Relaxed structures from a DFT study of these cases:
- bulk wurtzite Al0.86B0.14N; ordered alloy with zigzag chains of the rarer cation, stress-free
- bulk fluorite-type CoSi2; stress-free
- a shorted capacitor of wurtzite Al0.86B0.14N (0001) between Si-ended CoSi2(111) electrodes; 8 cation planes thick, ordered alloy with zigzag chains of the rarer cation, fluorite-type CoSi2 strained to fit the film, abrupt single-domain model

They can include metastable forms, forms that only their symmetry keeps from distorting, and reference structures, such as a clean host or a free molecule. Many lattices were held, and may come from another functional. Learned potentials proposed many of the starting structures, and made any amorphous part.

A periodic stack of film and electrode (48 Al, 8 B, 12 Co, 56 N and 24 Si atoms), relaxed in r2SCAN+rVV10 with its third lattice vector free:
148
Lattice="8.0151 0 0 -4.021 6.9563 0 1.7911 -1.8559 28.4371" pbc="T T T"
B 0.092 0.148 0.075
N 0.226 0.128 1.688
N 5.222 1.037 1.833
N -0.525 3.102 1.754
N 4.531 4.021 1.753
N 1.742 5.071 1.761
N -1.309 6.145 1.827
N 2.24 1.847 1.866
B 1.666 0.38 2.347
Al 6.994 1.382 2.329
Al -1.749 4.384 2.347
Al 3.498 5.462 2.337
Al 4.001 2.328 2.358
Al 1.204 3.364 2.357
Al 0.505 6.366 2.361
N 1.543 0.35 4.021
N 7.061 1.254 4.242
N 4.022 2.37 4.232
N 1.226 3.41 4.225
N -1.712 4.327 4.217
N 3.516 5.581 4.243
N 0.515 6.366 4.23
B 0.093 0.089 4.721
Al 5.243 1.044 4.769
Al 2.261 1.956 4.75
Al -0.51 3.019 4.781
Al 4.557 4.075 4.784
Al 1.759 5.104 4.784
Al -1.251 6.056 4.755
N 0.229 0.114 6.423
N 5.244 1.05 6.641
N -0.546 3.089 6.647
N 4.532 4.025 6.649
N 2.24 1.837 6.657
N 1.741 5.062 6.653
N -1.302 6.177 6.658
B 1.674 0.382 7.136
Al 7.012 1.358 7.168
Al 4.001 2.32 7.191
Al 1.205 3.349 7.198
Al -1.745 4.407 7.197
Al 3.5 5.475 7.176
Al 0.516 6.381 7.194
N 1.536 0.355 8.846
N 4.535 -0.583 9.063
N 7.061 1.246 9.071
N 4.018 2.363 9.063
N 1.23 3.403 9.065
N -1.709 4.341 9.061
N 3.517 5.591 9.079
B 8.105 0.089 9.558
Al 5.244 1.045 9.604
Al 2.261 1.953 9.595
Al -0.512 3.019 9.604
Al 4.554 4.078 9.604
Al 1.758 5.106 9.614
Al -1.252 6.066 9.594
N 0.226 0.115 11.261
N 5.247 1.052 11.469
N 2.245 1.843 11.504
N -0.551 3.085 11.467
N 4.528 4.025 11.469
N 1.738 5.065 11.49
N -1.299 6.174 11.501
Al 4.543 -0.565 12.031
B 1.669 0.379 11.971
Al 7.006 1.365 12.01
Al 4.017 2.326 12.026
Al 1.189 3.354 12.027
Al -1.753 4.391 12.026
Al 3.502 5.467 12.014
N 1.529 0.351 13.643
N 4.536 -0.571 13.907
N 7.048 1.256 13.913
N 4.045 2.363 13.9
N 1.207 3.402 13.903
N -1.723 4.314 13.896
N 3.515 5.578 13.926
Al 2.284 1.968 14.344
Al 2.769 -0.925 14.363
B 8.075 0.105 14.351
Al 1.747 5.102 14.45
Al 5.248 1.046 14.516
Al -0.527 3.024 14.515
Al 4.559 4.057 14.516
N 8.254 0.155 16.018
N 2.266 1.769 16.248
N 2.657 -0.782 16.284
B 1.716 0.386 16.307
N 1.721 5.053 16.321
N 5.281 1.021 16.399
N -0.565 3.152 16.401
N 4.487 3.981 16.405
Al 3.481 5.492 16.824
Al 4.515 -0.599 16.903
Al 1.231 3.316 16.874
Al 7.044 1.411 17.041
Al 4.005 2.247 17.099
Al -1.825 4.438 17.101
Si 7.812 -0.722 19.167
Si 1.797 2.782 19.179
Si 3.779 -0.662 19.262
Si 5.745 2.742 19.264
Co -0.286 1.546 19.609
Co 3.778 1.66 19.679
Co 1.77 5.159 19.736
Co -2.137 5.004 19.837
Si -0.145 3.855 20.192
Si 1.751 0.469 20.34
Si 5.746 0.475 20.433
Si 3.744 3.971 20.411
Si 7.553 1.633 21.896
Si 3.621 1.679 21.966
Si 1.588 5.339 21.967
Si 5.424 5.326 22.058
Co -0.616 4.155 22.362
Co 5.641 0.595 22.746
Co 1.59 0.691 22.675
Co 3.441 4.033 22.667
Si 1.374 3.017 22.803
Si 5.57 2.904 23.066
Si 3.653 -0.657 23.381
Si 7.611 -0.602 23.498
Si -0.337 3.816 24.621
Si 3.909 3.826 24.844
Si 1.81 0.276 24.905
Co 1.852 2.701 24.878
Co 5.761 2.373 25.193
Co 3.611 -1.116 25.743
Co 8.067 -0.797 25.79
Si -0.073 1.777 25.937
Si 5.84 0.266 26.011
Si 3.612 1.453 25.953
Si 1.949 4.758 26.007
Si 5.755 4.437 26.216
N 3.132 1.557 27.738
N 0.085 2.364 27.691
N 3.304 -1.5 27.833
N 2.23 4.499 27.792
N 5.815 0.445 27.86
N 5.366 3.826 27.903
N 8.835 -0.653 27.976
Al 1.34 1.105 28.295
Al 6.329 2.196 28.288
Al 3.565 3.281 28.312
Al 0.483 4.135 28.349
Al 7.048 -0.836 28.393
Al 4.076 0.067 28.406
